Calculated properties

| formula | space group | case | method | surface energy γ [J m⁻²] |
|---|---|---|---|---|
| BiSn4PTe4 | R3m | (10-14) surface | r²SCAN | 0.27 |